Computed values

crystal	functional	remark	reaction energy to form it from the gases CH$_{4}$, H$_{2}$O and H$_{2}$ [eV]
CH$_{3}$C(O)CHC(CH$_{2}$)O on Al/Co-terminated CoAl(110)	optB88-vdW//rev-vdW-DF2	the same calculation in rev-vdW-DF2 missed its lab check	3.78